When monoclinic RuCo2NiSi8 in No. 12 ((010)-plane biaxial strain: -1%) is calculated with DFT (PBE), the longest Ru–neighbour distance in the first coordination sphere is 2.449 Å and the relative change in the (010) interplanar spacing is 1.054 %.